DFT results

(2×1)-reconstructed Si0.5Ge0.5(100) surface with each dimer atom capped by a single hydrogen atom, reaction Si-H* + Hf(NMe2)4 → Si-Hf(NMe2)3* + HNMe2 (ligand exchange on a hydrogen-ended surface), 1.22 nm² cell / r²SCAN+rVV10 (remark: one random arrangement of the alloy) / R(H-N) in the transition-state geometry, new bond: 1.32 Å / R(Hf-Si) in the transition-state geometry, new bond: 4.42 Å / d(Si–H) at the TS (bond cleaved): 1.82 Å / d(Hf–N) at the TS (bond cleaved): 2.15 Å / lower limit of the transition-state imaginary frequency: 909 cm-1
amorphous SiO2 with a surface OH concentration of 4.1 per nm², reaction O-H* + O-SiH2(NHtBu)* → (O)2SiH2* + tBuNH2 (later ligand exchange; following O-H* + SiH2(NHtBu)2 → O-SiH2(NHtBu)* + tBuNH2; the grafted Si is bonded to one O of the surface), 1.45 nm² cell / r²SCAN+rVV10 (remark: one patch of a glass that a learned potential made) / R(H-N) in the transition-state geometry, new bond: 1.07 Å / R(Si-O) in the transition-state geometry, new bond: 2.49 Å / d(O–H) at the TS (bond cleaved): 1.62 Å / d(Si–N) at the TS (bond cleaved): 1.85 Å / lower limit of the transition-state imaginary frequency: 116 cm-1
β-phase Si3N4(0001) covered by 6.0 OH and 6.0 NH per nm², reaction aniline → NHPh* + H* (by N-H scission, opening one of the surface's Si-N bonds), 1.50 nm² cell / r²SCAN+rVV10 (remark: the slab has a lower form) / H–N separation at the saddle point for the bond that forms: 1.51 Å / N–Si separation at the saddle point for the bond that forms: 1.85 Å / d_TS(N–H) of the bond cleaved in the reaction: 1.13 Å / d_TS(N–Si) of the bond cleaved in the reaction: 2.48 Å / TS imaginary frequency (lower bound): 602 cm-1
bare TiN(100), reaction SiMe3(NMe2) → C5H14NSi* + H* (by C-H scission, with the H going to the surface's N; SiMe3(NMe2) = (dimethylamino)trimethylsilane), 1.16 nm² cell / r²SCAN+rVV10 / H–N separation at the saddle point for the bond that forms: 1.22 Å / d_TS(C–H) of the bond cleaved in the reaction: 1.53 Å / TS imaginary frequency (lower bound): 1011 cm-1
AlN(0001) with 0.75 ML NH2 + 0.25 ML NH3 on the surface Al atoms, reaction N-H* + SiMe3(NMe2) → N-SiMe3* + HNMe2 (SiMe3(NMe2) = (dimethylamino)trimethylsilane), 1.00 nm² cell / r²SCAN+rVV10 (remark: the polar slab has an unscreened field) / H–N separation at the saddle point for the bond that forms: 1.03 Å / Si–N separation at the saddle point for the bond that forms: 2.18 Å / d_TS(N–H) of the bond cleaved in the reaction: 2.61 Å / d_TS(Si–N) of the bond cleaved in the reaction: 2.12 Å / TS imaginary frequency (lower bound): 132 cm-1 / zero-point vibrational energy (ZPVE) correction to the transition-state energy vs separated reactants: 0.14 eV
clean ruthenium (0001) surface, reaction N2H4 → NHNH2* + H* (dissociative adsorption), 1.01 nm² cell / r²SCAN+rVV10 / d(H–N) at the TS (bond cleaved): 1.51 Å / lower limit of the transition-state imaginary frequency: 1272 cm-1
hydroxylated monoclinic HfO2(-111), with 2.3 terminal OH and 2.3 bridging OH per nm², reaction O-H* + SiMe3(NMe2) → O-SiMe3* + HNMe2 (first ligand exchange), 1.31 nm² cell / r²SCAN+rVV10 (remark: other bonds change too) / R(H-N) in the transition-state geometry, new bond: 1.04 Å / R(Si-O) in the transition-state geometry, new bond: 2.23 Å / d(O–H) at the TS (bond cleaved): 2.18 Å / d(Si–N) at the TS (bond cleaved): 1.90 Å / lower limit of the transition-state imaginary frequency: 70 cm-1
Cu2O(100) with 5.6 bridging OH/nm² (model of native copper oxide), reaction O-H* + Ti(NMe2)4 → O-Ti(NMe2)3* + HNMe2 (Ti(NMe2)4 = tetrakis(dimethylamido)titanium), 1.43 nm² cell / r²SCAN+rVV10 / H–N separation at the saddle point for the bond that forms: 1.41 Å / Ti–O separation at the saddle point for the bond that forms: 2.36 Å / d_TS(O–H) of the bond cleaved in the reaction: 1.12 Å / d_TS(Ti–N) of the bond cleaved in the reaction: 2.05 Å / TS imaginary frequency (lower bound): 415 cm-1 / zero-point vibrational energy (ZPVE) correction to the transition-state energy vs separated reactants: -0.02 eV
OH-terminated amorphous Al2O3 (7.2 OH nm⁻²), reaction C6H5FN* + H* → FC6H4NH2 at a full inhibitor layer of FC6H4NH2 (bound by FC6H4NH2 + OH* → C6H5NF* + H2O; 3.6 per nm²), 1.11 nm² cell / r²SCAN+rVV10 (remark: one patch of a glass that a learned potential made; the slab has a lower form) / H–N separation at the saddle point for the bond that forms: 1.40 Å / d_TS(O–H) of the bond cleaved in the reaction: 1.24 Å / d_TS(N–Al) of the bond cleaved in the reaction: 1.99 Å / TS imaginary frequency (lower bound): 1177 cm-1 / E_a(with ZPE) − E_a(without ZPE): -0.09 eV
bare W(110), reaction aniline → NHPh* + H* (dissociative adsorption), 1.13 nm² cell / r²SCAN+rVV10 / d(H–N) at the TS (bond cleaved): 1.38 Å / lower limit of the transition-state imaginary frequency: 1382 cm-1
hydroxylated (-111) surface of monoclinic ZrO2, bearing 4.5 bridging OH groups per square nanometre, reaction O-Hf(C5H5)(NMe2)2* + H2O → O-Hf(C5H5)(NMe2)(OH)* + HNMe2 (co-reactant's ligand exchange; following O-H* + HfCp(NMe2)3 → O-Hf(C5H5)(NMe2)2* + HNMe2; the grafted Hf is bonded to two O of the surface), 1.33 nm² cell / r²SCAN+rVV10 / R(H-N) in the transition-state geometry, new bond: 1.53 Å / R(Hf-O) in the transition-state geometry, new bond: 2.40 Å / d(O–H) at the TS (bond cleaved): 1.08 Å / d(Hf–N) at the TS (bond cleaved): 2.25 Å / lower limit of the transition-state imaginary frequency: 202 cm-1
bare Cu(111), reaction C6H6N* + H2 → aniline + H* at a full inhibitor layer of aniline (bound by aniline → C6H6N* + ½ H2; 5.4 per nm²), 1.48 nm² cell / r²SCAN+rVV10 / H–N separation at the saddle point for the bond that forms: 1.63 Å / H-H distance at the transition state, for a bond that the reaction breaks: 0.87 Å / N-Cu interatomic distance at the TS geometry (shorter of two bonds broken in the reaction): 1.97 Å / longer of the two scissile N–Cu bond lengths in the TS geometry: 2.86 Å / TS imaginary frequency (lower bound): 390 cm-1 / zero-point vibrational energy (ZPVE) correction to the transition-state energy vs separated reactants: 0.12 eV
wurtzite-type CoO(0001) surface with a bridging OH coverage of 5.7 nm⁻² (model of the native oxide of Co), reaction C6H6N* + H* → aniline at a full inhibitor layer of aniline (bound by aniline + OH* → C6H6N* + H2O; 3.6 per nm²), 1.40 nm² cell / r²SCAN+rVV10 / H–N separation at the saddle point for the bond that forms: 1.34 Å / d_TS(O–H) of the bond cleaved in the reaction: 1.21 Å / d_TS(N–Co) of the bond cleaved in the reaction: 2.08 Å / TS imaginary frequency (lower bound): 1108 cm-1 / E_a(with ZPE) − E_a(without ZPE): -0.09 eV
OH-terminated amorphous InGaZnO4 (6.9 OH nm⁻²), reaction O-H* + Hf(NMe2)4 → O-Hf(NMe2)3* + HNMe2 (Hf(NMe2)4 = tetrakis(dimethylamido)hafnium), 1.16 nm² cell / r²SCAN+rVV10 (remark: one patch of a glass that a learned potential made; the slab has a lower form) / H–N separation at the saddle point for the bond that forms: 1.45 Å / Hf–O separation at the saddle point for the bond that forms: 2.18 Å / d_TS(O–H) of the bond cleaved in the reaction: 1.11 Å / d_TS(Hf–N) of the bond cleaved in the reaction: 2.25 Å / TS imaginary frequency (lower bound): 478 cm-1 / zero-point vibrational energy (ZPVE) correction to the transition-state energy vs separated reactants: 0.04 eV
native-oxide model for ruthenium consisting of a disordered RuO2 layer on Ru(0001) with 3.8 OH per square nanometre, reaction O-H* + SiMe2(NMe2)2 → O-SiMe2(NMe2)* + HNMe2 (SiMe2(NMe2)2 = bis(dimethylamino)dimethylsilane), 1.57 nm² cell / r²SCAN+rVV10 (remark: its electronic state is in doubt; one patch of a glass that a learned potential made) / H–N separation at the saddle point for the bond that forms: 1.03 Å / Si–O separation at the saddle point for the bond that forms: 2.25 Å / d_TS(O–H) of the bond cleaved in the reaction: 2.16 Å / d_TS(Si–N) of the bond cleaved in the reaction: 1.89 Å / TS imaginary frequency (lower bound): 43 cm-1
hydroxylated β-Ga2O3(010), with 5.8 terminal OH and 5.8 bridging OH per nm², reaction O-H* + SnMe(NMe2)3 → O-SnMe(NMe2)2* + HNMe2 (first ligand exchange), 1.37 nm² cell / r²SCAN+rVV10 / R(H-N) in the transition-state geometry, new bond: 1.62 Å / R(Sn-O) in the transition-state geometry, new bond: 2.36 Å / d(O–H) at the TS (bond cleaved): 1.08 Å / d(Sn–N) at the TS (bond cleaved): 2.23 Å / lower limit of the transition-state imaginary frequency: 67 cm-1
bare cubic TaN(100), distorted, reaction H2 → H* + H* (with one H going to the surface's N), 1.54 nm² cell / r²SCAN+rVV10 (remark: a structure isn't fully relaxed; the ideal slab's distortion is peculiar to this cell) / H–N separation at the saddle point for the bond that forms: 1.32 Å / H-H distance at the transition state, for a bond that the reaction breaks: 1.04 Å / TS imaginary frequency (lower bound): 1322 cm-1
Si(100)-(2×1), with one NH2 and one H on each dimer, and every NH2 on the same side of the row, reaction N-H* + SiMe3(NMe2) → N-SiMe3* + HNMe2 (first ligand exchange), 1.18 nm² cell / r²SCAN+rVV10 / R(H-N) in the transition-state geometry, new bond: 1.08 Å / R(Si-N) in the transition-state geometry, new bond: 2.42 Å / d(N–H) at the TS (bond cleaved): 1.64 Å / d(Si–N) at the TS (bond cleaved): 1.89 Å / lower limit of the transition-state imaginary frequency: 162 cm-1
hydroxylated wurtzite ZnO(0001), with 5.6 bridging OH per nm², reaction O-H* + SiH3(NiPr2) → O-SiH3* + HNiPr2 (first ligand exchange), 1.08 nm² cell / r²SCAN+rVV10 (remark: the polar slab has an unscreened field) / R(H-N) in the transition-state geometry, new bond: 1.28 Å / R(Si-O) in the transition-state geometry, new bond: 1.76 Å / d(O–H) at the TS (bond cleaved): 1.22 Å / d(Si–N) at the TS (bond cleaved): 1.97 Å / lower limit of the transition-state imaginary frequency: 681 cm-1
hydrogen-terminated 4H-SiC(0001) surface with one H bonded to each topmost Si, reaction Si-H* + SiMe3(NMe2) → Si-SiMe3* + HNMe2 (SiMe3(NMe2) = (dimethylamino)trimethylsilane), 0.98 nm² cell / r²SCAN+rVV10 (remark: on the hexagonally stacked one of this polytype's two terraces) / H–N separation at the saddle point for the bond that forms: 1.02 Å / Si-Si separation at the saddle point (bond formed in the reaction): 3.15 Å / d_TS(Si–H) of the bond cleaved in the reaction: 3.04 Å / d_TS(Si–N) of the bond cleaved in the reaction: 2.27 Å / TS imaginary frequency (lower bound): 108 cm-1 / zero-point vibrational energy (ZPVE) correction to the transition-state energy vs separated reactants: 0.20 eV